Calculated properties

Li3In2Se4F in No. 113 by r²SCAN -> magnetic moment per atom 0.0 μ_B/atom
TlAgPb2Te2 in P3m1 by r2SCAN+rVV10 -> magnetic moment per atom 0.0 μ_B/atom
Ti3Mn4GaH in No. 123 by r²SCAN -> magnetic moment per atom 0.0 μ_B/atom
Fe3NiPd4Al8 in No. 221 by r2SCAN+rVV10 -> magnetic moment per atom 0.1 μ_B/atom